Calculations on Ti4Mn3Rh in Pmmm with r²SCAN yield an average interband ε2 from 800 to 2500 nm of 39.7, a volume-normalized absorption cross-section of a small spherical particle in water, averaged over λ = 700–1350 nm of 4.4 μm² per μm³ and a volume-normalized absorption cross-section of a small spherical particle in water, averaged over λ = 400–700 nm of 10.7 μm² per μm³.

Calculations on tetragonal Pd5CuP in P4/mmm, No. 123 with r2SCAN, with independent particles yield an imaginary part of the film's refractive index at 248 nm of 1.87 and a 248 nm refractive index (RI) of the film of 1.36.